Simulation summary

rutile GeO2 in P42/mnm, vacancy of Ge, charge -2, spin 1, about Ci symmetry, nucleus: O with 3 Ge at 1.88 to 1.93 Å, 2.48 Å from the atom with the most spin, mean of 2 alike by r2SCAN on HSE06 geometries (remark: in a test radical the isotropic part was over 25% off the all-electron value) → isotropic part of the ¹⁷O hyperfine tensor -8.95 MHz, axial component of the ¹⁷O hyperfine tensor, (A∥ − A_iso)/2 -7.69 MHz
alpha-quartz SiO₂ in P3₂21, trigonal, pair made of an interstitial H atom and substitutional F on the O site, charge -1, spin 1/2, about C1 symmetry, nucleus: O with 2 Si at 1.61 to 1.65 Å, 1.65 Å from the atom with the most spin by r2SCAN on HSE06 geometries (remark: this charge is never the stable one; in a test radical the isotropic part was over 25% off the all-electron value) → isotropic part of the ¹⁷O hyperfine tensor -15.0 MHz, axial component of the ¹⁷O hyperfine tensor, (A∥ − A_iso)/2 -2.50 MHz